Computed values

silver indium sulfide (AgInS2) (#156); HSE; computed band gap in the presence of spin-orbit coupling: 0.00 eV [experimental value: AgInS2 (chalcopyrite, I-42d): band gap 1.87 eV (direct)]
Y4Rh3Au (P4/mmm); r²SCAN; ρλ along the worst axis: 15.7 ×10⁻¹⁶ Ω m²
ErNiGe2 (Immm); r²SCAN; mean interband ε″ (800–2500 nm): 25
Hf3Zr3FeSn2 (#189); r²SCAN; magnetisation μ0M: 0.059 T; spin polarization ratio at the Fermi level: -13 %
NaGaGe2O6 (#15); r²SCAN; elastic tensor component C44: 67.4 GPa; elastic tensor component C55: 35.0 GPa; elastic tensor component C66: 53.6 GPa; elastic tensor component C15: 30.6 GPa; elastic tensor component C25: 21.5 GPa; elastic tensor component C35: 12.3 GPa
Pd2VSe4 (#12); r²SCAN; V/N: 19.4 Å³ per atom
AgSn2Sb2 (#12); r2SCAN+rVV10; ε1 at 633 nm: 5.3; optical dielectric constant (imaginary part, 633 nm): 44
MoGa5 (#167); r²SCAN; average atomic basin volume of molybdenum from Bader analysis: 17.2 Å^3; average atomic basin volume of gallium from Bader analysis: 15.5 Å^3
CsTbMgTe3 (Cmcm); HSE (remark: 4f levels left out); computed band gap Eg: 2.34 eV
RaSr2Bi2 (#164); HSE; computed band gap Eg: 1.29 eV
Ho2CuB4O10 (#14); r2SCAN+U; onset of opposite-spin states below the top of the valence band: 0.12 eV; opposite-spin conduction band edge above the CBM: 3.33 eV
La5Pd5Cu2 (#12); r²SCAN; ΔEf: -0.67 eV per atom
C15H11AsOS2 (#9); r2SCAN+rVV10 shifted to the HSE06 gap; energy at which direct absorption first reaches 1 per micrometre: 3.33 eV; computed absorption onset energy minus bandgap: 0.05 eV; energy at which direct absorption first reaches 10 per micrometre: 3.40 eV; direct-transition absorption coefficient α(589 nm): 0.00 per μm; ideal PCE at 0.5 μm absorber thickness (direct transitions only): 1.9 %
RuRh8 (#139); r²SCAN; plasma frequency: 6.44 eV; rms band velocity at the Fermi level: 4.69 ×10⁵ m/s; ρλ: 6.05 ×10⁻¹⁶ Ω m²; ωp,min: 6.40 eV; largest principal plasma frequency: 6.50 eV; resistivity–mean free path product along the best axis: 5.77 ×10⁻¹⁶ Ω m²
Ho2Mo2C3 (#12); r²SCAN; L* (CIELAB colour): 71; CIELAB a*: 1; CIELAB b* (+ yellow, − blue): 0.00; chroma (C*ab): 1
MgCu5Au6 (#71); r²SCAN; N_3d(EF) of Cu in states/(eV·Cu atom): 0.10; N_5d(EF) of Au in states/(eV·Au atom): 0.081